At the r²SCAN level, the (101) surface of MgPd4Au3 (space group I4/mmm) (ending in Au over Pd and Mg) shows a work function φ of 4.81 eV.
According to r²SCAN, the alpha′-Ag₃In (110) surface (terminated by half a layer of Ag over AgIn) has a work function φ of 4.22 eV.
According to r²SCAN, the (110) surface of YB12 (space group Fm-3m) (ending in YB2 over 5 B) has a work function φ of 3.42 eV. As measured, YB12 (Fm-3m) has a work function of 4.59 eV (298 K).
At the r²SCAN level, the ScB₁₂ (111) surface (space group Fm-3m) (terminated by 3 B over Sc) shows a work function φ of 5.17 eV.